compound; space group; system; theory; remark; result
Fe7CoB4; Amm2, orthorhombic; Cr_Fe (site 2 of 5), 1 in 21; PET-OMat-S (machine-learned potential); -; substitutional energy 0.21 eV
GaAl3N2P2 (11-20) surface; P3m1, trigonal; 8.7 Å film; HISS; doubtful: it includes the strain energy of another functional's geometry; surface energy γ 0.43 J m⁻²